We ran GGA-PBE on MoRe (R-3m) (at 16 GPa) and found that its density of states N(E) averaged over approximately E_F ± 0.2 eV is 0.862 states/eV per atom, its average electron speed at the Fermi level is 6.693 10⁵ m/s and its H − H(P3m1) is -0.980 meV atom⁻¹.
We ran GGA-PBE on ordered Na0.5Li0.5Cl (#123) ((001) plane strained biaxially by -3%) (remark: doubtful) and found that its lowest ω_opt(Γ) (< 0 if imaginary) is -87.96 cm⁻¹.